r2SCAN gives Sc2ZrAl2 (Cmcm) an elastic stiffness C44 of 41.5 GPa, an elastic stiffness C55 of 93.6 GPa and an elastic stiffness C66 of 74.1 GPa.
r2SCAN+rVV10 predicts that monoclinic FeN$_2$Se$_2$ (C2/m) has an elastic stiffness C44 of 0.1 GPa, an elastic stiffness C55 of 5.2 GPa, an elastic stiffness C66 of 15.3 GPa, an elastic stiffness C15 of 1.2 GPa, an elastic stiffness C25 of -0.6 GPa and an elastic stiffness C35 of -0.7 GPa.
r2SCAN predicts that stannite Cu2HgGeS4 (I-42m) has an elastic stiffness C11 of 103 GPa, an elastic stiffness C12 of 66.7 GPa, an elastic stiffness C13 of 64.1 GPa, an elastic stiffness C33 of 95.8 GPa, an elastic stiffness C44 of 38.6 GPa and an elastic stiffness C66 of 44.7 GPa.
r2SCAN gives cubic perovskite BiBaO$_3$ an elastic stiffness C11 of 235 GPa, an elastic stiffness C12 of 65.8 GPa and an elastic stiffness C44 of 54.2 GPa.
r2SCAN gives rhombohedral Al$_2$Cu$_3$Mg$_2$ (R-3m) an elastic stiffness C11 of 173 GPa, an elastic stiffness C12 of 70.7 GPa, an elastic stiffness C13 of 43.0 GPa, an elastic stiffness C33 of 123 GPa, an elastic stiffness C44 of 50.4 GPa and an elastic stiffness C14 of -19.7 GPa.
r2SCAN predicts that tetragonal AcOCl (P4/nmm) has an elastic stiffness C11 of 131 GPa, an elastic stiffness C12 of 43.9 GPa, an elastic stiffness C13 of 51.4 GPa, an elastic stiffness C33 of 92.1 GPa, an elastic stiffness C44 of 29.1 GPa and an elastic stiffness C66 of 52.2 GPa.
r2SCAN predicts that monoclinic IrPTe (P2$_1$/c) has an elastic stiffness C11 of 277 GPa, an elastic stiffness C12 of 76.2 GPa, an elastic stiffness C13 of 72.7 GPa, an elastic stiffness C22 of 354 GPa, an elastic stiffness C23 of 74.0 GPa and an elastic stiffness C33 of 315 GPa.
r2SCAN+rVV10 gives orthorhombic AuLaSrTeSe$_2$ (Cmcm) (remark: elastically unstable) an elastic stiffness C44 of -9.1 GPa, an elastic stiffness C55 of 22.2 GPa and an elastic stiffness C66 of 24.7 GPa.